Calculated properties

Nb5N6 in P63/mcm, #193, -1.5% biaxial (10-10) strain at constant perpendicular cell length by PBE → average nearest-neighbor distance 2.130 Å, minimum first-shell distance around N 2.117 Å, d_max from N to its first coordination shell 2.192 Å
HfSrO2 in R3m, #160 by r2SCAN (remark: doubtful) → average nearest-neighbor distance 2.122 Å, lattice parameter c 19.70 Å, mean Hf-site bond distance (CN = 4) 2.060 Å
Ni3PtSi4 in P4/mmm, #123, lattice parameters set to PtNi3Ge4 values by PBEsol → average nearest-neighbor distance 2.559 Å, mean Si-site bond distance (CN = 14) 2.762 Å
CuCoSi2 in Pmc21, #26, +2.25% biaxial (001) strain at constant perpendicular cell length by PBEsol → average nearest-neighbor distance 2.301 Å, minimum first-shell distance around Co 2.263 Å, d_max from Co to its first coordination shell 2.381 Å